Within r2SCAN molecular dynamics, the recoil ejection of SiH3 from the surface of Si(110), with one H on each top Si atom, then modified (added H: 6.4 per nm²) (kick along the outward normal to the group SiH3 as a whole, which has 1 Si-Si bond to the surface and whose Si lies 1.36 Å below the highest atom, 1.25 nm² cell at 0 K, one trajectory after a recoil of 5.11 eV) is found to have a peak restoring force F<sub>max</sub> on SiH<sub>3</sub> of 2.01 eV/Å, a height gain of the SiH<sub>3</sub> at peak restoring force of 1.04 Å, a polar emission angle of SiH<sub>3</sub> on clearing the surface of 37 degrees, a lateral kinetic energy of SiH<sub>3</sub> as it clears the surface of 0.31 eV, a rovibrational kinetic energy of SiH<sub>3</sub> as it clears the surface of 0.00 eV and a slab kinetic energy as SiH<sub>3</sub> clears the surface of 0.36 eV.